First-principles data

With r2SCAN+rVV10, we obtain for tetragonal SiS₂ in #122 a net spin moment of 0.0 Bohr magnetons per atom. Calculations on monoclinic InAlSnO₄ in #11 with r2SCAN+rVV10 yield a net spin moment of 0.0 Bohr magnetons per atom. With r2SCAN+rVV10, we obtain for monoclinic PtO₂(NO₂)(NO₃) in #14 a net spin moment of 0.0 Bohr magnetons per atom. With r2SCAN, we obtain for Co2Pd3 in P4132 a net spin moment of 1.0 Bohr magnetons per atom. Calculations on monoclinic ZrV₂O₅ in #9 with r2SCAN+U (remark: the magnetic order is undecided) yield a net spin moment of 0.2 Bohr magnetons per atom. Calculations on triclinic Ti₄RuGe in #1 with r2SCAN yield a net spin moment of 0.0 Bohr magnetons per atom. With r2SCAN+rVV10, we obtain for trigonal Sc₃MgPtP₅ in #164 a net spin moment of 0.0 Bohr magnetons per atom. Calculations on monoclinic Fe₆Pd in #12 with r2SCAN yield a net spin moment of 2.5 Bohr magnetons per atom. Calculations on monoclinic BaY₂WTe₆ in #11 with r2SCAN+rVV10 yield a net spin moment of 0.0 Bohr magnetons per atom. With r2SCAN+rVV10, we obtain for ScSn2Bi3 in Cm a net spin moment of 0.0 Bohr magnetons per atom. With r2SCAN, we obtain for ReN in P-3m1 a net spin moment of 0.0 Bohr magnetons per atom. With r2SCAN+rVV10, we obtain for monoclinic Cr₄Sb₂P₃ in #6 (remark: the magnetic order is undecided) a net spin moment of 0.2 Bohr magnetons per atom. With r2SCAN+rVV10, we obtain for IrMo3Te5 in Pmc21 a net spin moment of 0.0 Bohr magnetons per atom. Calculations on orthorhombic MnPd₄H in #21 with r2SCAN yield a net spin moment of 0.8 Bohr magnetons per atom. With r2SCAN+U, we obtain for trigonal In₂CrO₃ in #147 (remark: the magnetic order is undecided) a net spin moment of 0.5 Bohr magnetons per atom. Calculations on hexagonal YCrC₂ in #194 with r2SCAN yield a net spin moment of 0.0 Bohr magnetons per atom. Calculations on monoclinic AgAu₆Zn₂Al in #4 with r2SCAN+rVV10 yield a net spin moment of 0.0 Bohr magnetons per atom. With r2SCAN, we obtain for tetragonal CrV₂O₇ in #119 (remark: the magnetic order is undecided) a net spin moment of 0.2 Bohr magnetons per atom. Calculations on NiFe2SiO6 in C2/m with HSE06 yield a net spin moment of 0.0 Bohr magnetons per atom. Calculations on Cu2Hg2SnSe5 in C2 with r2SCAN+rVV10 yield a net spin moment of 0.0 Bohr magnetons per atom. With r2SCAN+U, we obtain for orthorhombic Cu₃SnO₅ in #19 a net spin moment of 0.0 Bohr magnetons per atom. Calculations on orthorhombic Mg₅P₂Te₂ in #55 with r2SCAN+rVV10 yield a net spin moment of 0.0 Bohr magnetons per atom. Calculations on triclinic C₁₆H₂O₆N₁₆Se₁₈S₂ in #2 with HSE06+D3 yield a net spin moment of 0.0 Bohr magnetons per atom. Calculations on hexagonal HgMoSe₂ in #187 with r2SCAN+rVV10 yield a net spin moment of 0.0 Bohr magnetons per atom. With r2SCAN, we obtain for MgHfMn2 in P4/mmm (remark: the magnetic order is undecided) a net spin moment of 0.0 Bohr magnetons per atom. Calculations on orthorhombic In₂GeS₅ in #59 with r2SCAN+rVV10 yield a net spin moment of 0.0 Bohr magnetons per atom. Calculations on tetragonal W₂Mn₂₁B₆ in #107 with r2SCAN yield a net spin moment of 0.0 Bohr magnetons per atom. Calculations on tetragonal GeS₂ in #88 with HSE06 yield a net spin moment of 0.0 Bohr magnetons per atom. With optB86b-vdW, we obtain for monoclinic Sb₂TeS₂ in #13 a net spin moment of 0.0 Bohr magnetons per atom. Calculations on orthorhombic BaLa₅Ir₃ in #62 with r2SCAN (remark: the magnetic order is undecided) yield a net spin moment of 0.0 Bohr magnetons per atom. With r2SCAN, we obtain for trigonal Li₃NbO₃ in #143 a net spin moment of 0.0 Bohr magnetons per atom. Calculations on orthorhombic Sr₃MgGeP₄ in #62 with r2SCAN yield a net spin moment of 0.0 Bohr magnetons per atom.